Computed values

IrSc2Si in P2_1/m, #11
functional: r²SCAN
Re εr at 633 nm wavelength: 2.7
imaginary part of the dielectric constant at a wavelength of 633 nm: 19

Al3RuHf2 in R-3m, #166
functional: r²SCAN
Hf 5d orbital occupancy per atom: 3.0
band center ε_5d − EF of occupied Hf states: -1.95 eV
Ru 4d orbital occupancy per atom: 7.5
band center ε_4d − EF of occupied Ru states: -2.45 eV
Al 3p orbital occupancy per atom: 2.3
band center ε_3p − EF of occupied Al states: -3.46 eV

Pt9TiZr2 in P4/mmm, #123
functional: r²SCAN
mean atomic volume: 16 A^3/atom

PdFe2Hf3 in P4/mmm, #123
functional: r2SCAN + spin-orbit coupling
orbital moment μL of Fe for spins parallel to the c axis: 0.032 Bohr magnetons
orbital moment μL of Pd for spins parallel to the c axis: -0.001 Bohr magnetons
orbital moment per Fe atom (M ∥ a): 0.027 Bohr magnetons
orbital moment per Pd atom (M ∥ a): 0.011 Bohr magnetons

Al2Rh2Mg in P4/mbm, #127
functional: r²SCAN
formation energy from the elements: -0.9 eV atom⁻¹

Ir2LaGeSi in I4mm, #107
functional: r²SCAN
formation energy from the elements: -1.0 eV atom⁻¹

Ag4Sc3La in P4/mmm, #123
functional: r²SCAN
remark: metallic, and in good metals electrons carry most of the heat
bulk-to-shear modulus ratio: 3.18
compressional wave velocity: 4.02 km s⁻¹
S-wave velocity VS: 1.89 km s⁻¹
average acoustic velocity: 2.13 km s⁻¹
θ_Debye: 226 K
minimum phonon thermal conductivity: 0.55 W/mK

Y2NiOs3 in R-3m
functional: r²SCAN
mean atomic volume: 17 A^3/atom

CsB7O12H2 in C2/c, #15
functional: r²SCAN
O 2p orbital occupancy per atom: 4.9
occupied O 2p band center relative to the valence band maximum: -2.83 eV

V2PuRb3O8 in P-3m1, #164
functional: r2SCAN+U
mean atomic volume: 18 A^3/atom

Pd3NiTi2HfAs4 in Pm, #6
functional: r²SCAN
formation energy from the elements: -0.8 eV atom⁻¹

C4H6CdClN2O4P in P-1, #2
functional: r2SCAN+rVV10 shifted to the HSE06 gap
static index of refraction (electronic only): 1.76
clamped-ion dielectric permittivity ε(∞): 3.09
589 nm refractive index: 1.79
optical anisotropy Δn in the long-wavelength limit: 0.233
589 nm birefringence: 0.262
Abbe value: 28

Zn11AuHf in C2/m, #12
functional: r²SCAN
hyperbolic spectral bandwidth Δ(ħω): 0.00 eV
mean imaginary dielectric constant ε₂ due to interband transitions at wavelengths of 800 to 2500 nm: 46

PuBeRbSe3 in P2_1/m, #11
functional: r2SCAN+rVV10
energy above the convex hull: 62 meV atom⁻¹
cohesive energy: 4.22 eV atom⁻¹
calculated density: 5.46 g cm⁻³
spin-orbit-corrected formation energy per atom: -1.451 eV atom⁻¹

Li3TbSc2Se6 in C2/m
functional: r²SCAN
energy spacing of the two uppermost valence bands: 0.00 eV

Zn4Ag3Pt2 in C2/m, #12
functional: r²SCAN
mean imaginary dielectric constant ε₂ due to interband transitions at wavelengths of 800 to 2500 nm: 39